Simulation summary

* single silver adatom on a suspended hexagonal SiO2 bilayer without defects, relaxed adsorbed position, 84 atoms per periodic cell of the sheet: HSE06+rVV10 on r²SCAN+rVV10 geometries highest occupied level relative to vacuum on the atom side -4.62 eV, E_LUMO − E_vac (atom side) -3.08 eV
* one Ru atom on free-standing monolayer h-BN with a single B vacancy, at 2% biaxial tension, where it lands, in a periodic sheet of 71 atoms: r²SCAN+rVV10 highest occupied level relative to vacuum on the atom side -4.43 eV, E_LUMO − E_vac (atom side) -3.49 eV
* isolated Pd atom on substrate-free 1T-SnS2 single layer with a cross-layer S vacancy pair on nearest-neighbour top and bottom sites, relaxed adsorbed position, 46 atoms per periodic cell of the sheet: HSE06+rVV10 on r²SCAN+rVV10 geometries highest occupied level relative to vacuum on the atom side -6.43 eV, E_LUMO − E_vac (atom side) -4.79 eV
* Ru adatom on suspended single-layer 1H-MoS2 with a single Nb_Mo substitution, relaxed adsorbed position, 81 atoms per periodic cell of the sheet: HSE06+rVV10 on r²SCAN+rVV10 geometries highest occupied level relative to vacuum on the atom side -5.97 eV, E_LUMO − E_vac (atom side) -4.16 eV